Simulation summary

| compound | space group | system | functional | remark | result |
|---|---|---|---|---|---|
| PN2F5 | P1, triclinic | - | rev-vdW-DF2 | - | atomic volume 17 Å³ per atom |
| Nb3CAs | Cmcm | - | GGA-PBEsol | - | incompressibility 215 GPa |
| Sc2TaNbO8 | Pnc2, orthorhombic | -1.2% biaxial strain in the (001) plane | GGA-PBEsol | - | theoretical VBM–CBM gap 3.0 eV |
| Fe3Ir4Si | I4/mmm, tetragonal | - | PET-OMat-S (machine-learned potential) | not the ground state | incompressibility 156 GPa |